1. perovskite-phase CaTiO$_{3}$ with 1 magnesium and 2 tantalum co-substituted for titanium in every 8 formula units, lowest-energy configuration found, zero stress, space group P1, pseudocubic axes with a ≤ b ≤ c: LDA (remark: not checked against measurements; the cell is polar, so this may be a frozen ferroelectric's response; includes local shifts around the defects) ionic polarization P$_{ion}$ (nominal charges) 3.6 μC cm⁻²